compound & space group & method & remark & ΔE vs. fluorite phase [meV per atom] \\
\hline
monoclinic HfO$_2$ & - & SevenNet-0 (machine-learned potential) & - & -84.88 \\
zirconium oxide ZrO$_2$ & P4$_2$/nmc & RPBE & doubtful: it includes the strain energy of another functional's geometry & -44.22 \\
CaF2 & P4/mmm & GGA-PBEsol & - & 239.8 \\
PbCl2-type SrF$_2$ & - & GGA-PBEsol & doubtful: it includes the strain energy of another functional's geometry & 38.25 \\